First-principles data

HSE06 hybrid DFT gives Br6 Ca2 Th1 in P3m1 a calculated E_g^dir of 1.30 eV.
GGA-PBE gives Ge2 S1 Te1 in Cm a calculated E_g^dir of 0.74 eV.
PBE0 predicts that Ba2 C4 Mg1 O10 in P-1 has a calculated E_g^dir of 5.75 eV and a ρ_calc of 3.82 g/cm³.
HSE06 hybrid DFT gives Cs3 Rb1 Se2 in Pmc2_1 a calculated E_g^dir of 2.91 eV.
HSE06 hybrid DFT gives KCuTiI6 in R3 a calculated E_g^dir of 1.57 eV.
r2SCAN+U predicts that calcite-type FeBO3 has a calculated E_g^dir of 2.63 eV.
HSE06 hybrid DFT predicts that Ni1 P2 Rb2 in Cmcm has a calculated E_g^dir of 2.02 eV.
HSE06 hybrid DFT predicts that Ba1 Br1 O4 Re1 in Pmn2_1 has a calculated E_g^dir of 3.93 eV.
HSEsol predicts that Sr3AsCl3 in Pm-3m has a calculated E_g^dir of 2.30 eV, a ρ_calc of 3.37 g/cm³ and an energy above the lowest-energy combination of other phases of 2 meV per atom.
r2SCAN+rVV10 gives B2 Ca1 H4 O6 in C2/c a calculated E_g^dir of 6.23 eV.
r2SCAN+rVV10 predicts that Gd1 I1 S1 in Pmmn has a calculated E_g^dir of 2.81 eV.
r2SCANh gives Ba2BiSbO6 in R-3 a calculated E_g^dir of 4.07 eV, a calculated fundamental gap including spin–orbit effects of 2.70 eV, a ρ_calc of 7.47 g/cm³ and an energy above the lowest-energy combination of other phases of -38 meV per atom.
HSE06 hybrid DFT gives Ba5 Br6 Sn1 in C2/m a calculated E_g^dir of 0.73 eV.
HSEsol predicts that KNaCdTe2 in P3m1 has a calculated E_g^dir of 1.38 eV, a ρ_calc of 4.27 g/cm³ and an energy above the lowest-energy combination of other phases of 22 meV per atom.
r2SCAN meta-GGA predicts that B1 N2 Na2 in Immm has a calculated E_g^dir of 0.84 eV.
r2SCAN+rVV10 gives Al3 Sb1 Se4 in P2_1/m a calculated E_g^dir of 1.93 eV.
HSE06 hybrid DFT gives Al1 Li3 O3 in P-31m a calculated E_g^dir of 6.34 eV.
HSE06 hybrid DFT gives Al2 Bi1 I7 in P2_1/m a calculated E_g^dir of 1.36 eV.
r2SCAN+U predicts that rhodonite (CaMn4Si5O15) has a calculated E_g^dir of 3.51 eV.
HSE06 hybrid DFT gives Mn1 Sb1 W1 in F-43m a calculated E_g^dir of 0.90 eV.
HSE06 hybrid DFT predicts that Br4 Tl2 Zn1 in P2_1/m has a calculated E_g^dir of 4.27 eV.
r2SCAN meta-GGA gives Cu2 F15 Sc3 in P2/m a calculated E_g^dir of 1.73 eV.
r2SCAN meta-GGA predicts that K1 Na1 O6 V2 in C2/c has a calculated E_g^dir of 3.64 eV.
HSE06 hybrid DFT predicts that Cs1 I3 Sn1 in R-3 has a calculated E_g^dir of 3.66 eV, a ρ_calc of 3.75 g/cm³ and an energy above the lowest-energy combination of other phases of 26 meV per atom.